Computed values

Task: estimate the rVV10 result for ICl3 [P-1] (remark: without LO-TO splitting).
Answer: highest optical phonon frequency at Γ 313 cm⁻¹

Q: What does EAM (force field) give for ordered W1.5Mo3.5Ta [Immm]?
A: The K_0 is 269 GPa.

Q: What does PET-OMat-S (machine-learned potential) give for AgSiAs [R3m]?
A: The lowest ω_opt(Γ) (< 0 if imaginary) is 88.25 cm⁻¹.

Q: What does SevenNet-0 (machine-learned potential) give for Mg2GaBiO6 [R3]?
A: The atomic volume is 11 Å^3/atom.

Q: What does r²SCAN give for TiGeO4 [I-4m2] (-2% biaxial strain in the (001) plane)?
A: The total energy per atom referenced to zero strain is 9.322 meV per atom and the half-trace of the in-plane stress tensor (compression negative) is -6.756 GPa.

Q: What does MACE-MPA-0 (machine-learned potential) give for Ta10CoCu [C2/m]?
A: The shear modulus (VRH average) is 50.24 GPa, the Young's modulus E in the Hill approximation is 138.7 GPa, the highest phonon frequency at q = 0 for the cell used in the calculation is 160.3 cm⁻¹, the mixing energy relative to Ta5Cu and Ta5Co in the Cmmm structure is 0.468 meV per atom, the Poisson's ratio ν_H in the Hill approximation is 0.381 and the polycrystalline longitudinal sound velocity is 4.076 km/s.

Q: What does GGA-PBEsol give for B4PAsSb2 [Pmm2]?
A: The lowest ω_opt(Γ) (< 0 if imaginary) is 107.2 cm⁻¹, the mean κ_lat (T = 300 K) is 144.6 W/mK and the direction-averaged lattice contribution to the thermal conductivity at 300 K with every element isotopically pure is 173.6 W/mK.

Task: estimate the GGA-PBEsol result for RbK3Na2As2 [P3m1] (-1% uniaxial strain along [11-20]).
Answer: total energy per atom referenced to zero strain 0.295 meV per atom and uniaxial normal stress (compression negative) -0.291 GPa

Q: What does r²SCAN give for VGe [P213] (on the lattice of TaGe)?
A: The electrical resistivity at 300 K is 70 μΩ·cm.

Q: What does GGA-PBEsol give for CaLa2AlO [P4/mmm]?
A: The computed band gap is 0.0 eV.

Q: What does GGA-PBEsol give for SrCu2Sn2 [C2/m]?
A: The formation energy is -0.4 eV per atom.

Q: What does LDA give for black P [Cmce] (-0.75% uniaxial strain along [100])?
A: The N(E) within ~0.2 eV of E_F is 0.053 states/eV per atom, the total energy per atom referenced to zero strain is 0.456 meV per atom and the uniaxial normal stress (compression negative) is -1.085 GPa.

Experimentally, C2HgN2S2 (thiocyanate, C2/m) has a formation enthalpy of 48 kcal/mol (single crystal).
Q: What does r2SCAN+D3(BJ) give for C2HgN2S2 [P21/c]?
A: The formation energy is 0.2 eV per atom.

Task: estimate the r²SCAN result for GaAl2B2P5 [R3m].
Answer: formation energy -0.3 eV per atom

Task: estimate the LDA result for MgRuAl [Pmmm].
Answer: N(E) within ~0.2 eV of E_F 0.608 states/eV per atom, Fermi velocity averaged over the Fermi surface 4.343 10⁵ m/s and maximum spin magnetic moment on a single atom 0.037 μ_B

Task: estimate the HSE06 result for Sc2Ag3 [I4/mmm] (at 5 GPa).
Answer: computed band gap 0.0 eV

Task: estimate the PET-OMat-S (machine-learned potential) result for TiCoAuGa [I-4m2] (at 4 GPa) (remark: doubtful: it relaxed to a cell whose proportions differ from the given one's by over 8%).
Answer: lowest ω_opt(Γ) (< 0 if imaginary) 95.37 cm⁻¹

Task: estimate the GGA-PBEsol result for In4N3P [Cm].
Answer: formation energy 0.0 eV per atom

Q: What does GGA-PBEsol give for Mg4Se3Te [Cm] (-0.5% uniaxial strain along [010])?
A: The total energy per atom referenced to zero strain is 0.091 meV per atom and the uniaxial normal stress (compression negative) is -0.196 GPa.

Task: estimate the HISS result for VPd3 [Pm-3m] (+2.25% uniaxial strain along [111]) (remark: not the ground state; doubtful).
Answer: magnetic moment per atom 0.7 μB/atom

Q: What does HSE06 give for Zr3PtCu2Al3 [P-62m]?
A: The computed band gap is 0.0 eV.

Task: estimate the r²SCAN result for In2SnS5 [P1].
Answer: static ε_r 9

Task: estimate the optB88-vdW result for LaIr2 [Fd-3m] (remark: without LO-TO splitting).
Answer: highest optical phonon frequency at Γ 190 cm⁻¹

Task: estimate the PET-OMAD-S (machine-learned potential) result for TiV2Ga3 [Cmmm].
Answer: shear modulus (VRH average) 64.04 GPa, Young's modulus E in the Hill approximation 166.6 GPa, Poisson's ratio ν_H in the Hill approximation 0.301, polycrystalline longitudinal sound velocity 5.637 km/s, speed of sound (shear waves, polycrystal) 3.008 km/s and Debye temperature from elastic wave velocities 414.8 K